A (010) slab of monoclinic niobium chromium telluride (NbCrTe₅) [P2₁/m, No. 11] (slab thickness = 9.6 Å) was studied in r2SCAN meta-GGA, where its magnetic moment per atom equals 0.37 μ_B/atom.
Within DFT (PBEsol), a (112̄0) slab of rhombohedral intermetallic CoPt [R3m, No. 160] (slab thickness = 5.3 Å) is found to have a D(E) averaged from about 0.2 eV below to about 0.2 eV above E_F of 1.246 states/eV per atom, a DOS spin polarization near E_F of -46.35 % and a largest local magnetic moment (spin contribution) of 2.082 Bohr magnetons.
Sn3Pt2S10 [C2/m] was studied in HSE06+D3(BJ) (remark: doubtful: it includes the strain energy of another functional's geometry), where its enthalpy of formation equals -0.58 eV/atom.
A neutral O vacancy (site 1 of 2) in orthorhombic BC₂F₂LiO₄ [Cmcm, No. 63] (cell size N_atoms = 40) was studied in HSE06 hybrid DFT, where its calculated maximum bandgap in the neighbourhood of the Fermi energy equals 3.616 eV and its calculated occupied-unoccupied gap equals 3.616 eV.
Within MACE-MPA-0 (machine-learned potential), orthorhombic ordered GaP₀.₆As₀.₄ [Imm2, No. 44] is found to have an atomic volume of 21.9 A^3/atom.
Ti incorporated on the In sublattice (site 2 of 2) in monoclinic InO₄V [C2/m, No. 12] (substituted fraction x = 1/4) was studied in HLE17, where its total spin moment per cell equals 1 Bohr magnetons and its largest local magnetic moment (spin contribution) equals 0.977 Bohr magnetons.
Within r2SCAN meta-GGA, a (110) slab of tetragonal intermetallic V₃Mn₂Fe [P4/mmm, No. 123] (slab thickness = 8.0 Å) (remark: doubtful) is found to have a calculated band gap of 0.00 eV.
monoclinic niobium rhenium tungsten selenide (Nb₂ReWSe₈) [Cm, No. 8] was studied in r2SCAN-L (remark: doubtful: it includes the strain energy of another functional's geometry), where its enthalpy of formation equals -0.74 eV/atom.